DFT results

gas-phase dissociative electron attachment e⁻ + BMe(AsH3) → B(AsH3)⁻ (as loosely held pieces) + CH3; CCSD(T)//ωB97X-D3(BJ) (remark: not checked against measurements; a ground state's spin is unsure); thermochemical threshold energy at 0 K: 2.91 eV
gas-phase dissociative electron attachment e⁻ + TeEtCl → TeEt + Cl⁻; PBE0-D3(BJ)//ωB97X-D3(BJ) (remark: not checked against measurements); thermochemical threshold energy at 0 K: -0.82 eV
dissociative electron attachment to gas-phase ZnH(NH2) forming NH2⁻ and ZnH; ωB97M-V//ωB97X-D3(BJ) (remark: not checked against measurements); thermochemical threshold energy at 0 K: 2.96 eV
the gas-phase ion-pair formation e⁻ + RhCl(CO)2 → RhCl(CO)⁻ + CO⁺ + e⁻; r²SCAN-D4//ωB97X-D3(BJ) (remark: not checked against measurements); thermochemical threshold energy at 0 K: 13.26 eV
dissociative attachment process e + TiF2(NH3) → F + TiF(NH3)⁻ in the gas phase; PBE0-D3(BJ)//ωB97X-D3(BJ) (remark: not checked against measurements); thermochemical threshold energy at 0 K: 6.00 eV
the gas-phase dissociative ionization e⁻ + acnac → CH3NCCHC(O)CH3 + CH3⁺ + 2 e⁻, parent molecule: the neutral radical of the 4-methylamino-3-penten-2-onato ligand; CCSD(T)//ωB97X-D3(BJ) (remark: not checked against measurements); thermochemical threshold energy at 0 K: 11.40 eV
the gas-phase dissociative electron attachment e⁻ + WH2Cl4 → WH2Cl3⁻ + Cl; B2GP-PLYP-D3(BJ)//ωB97X-D3(BJ) (remark: not checked against measurements); thermochemical threshold energy at 0 K: 0.62 eV
gas-phase DEA reaction SiCl2(AsH3) + e⁻ → SiCl(AsH3) + Cl⁻; PBE0-D3(BJ)//ωB97X-D3(BJ) (remark: not checked against measurements); thermochemical threshold energy at 0 K: 0.62 eV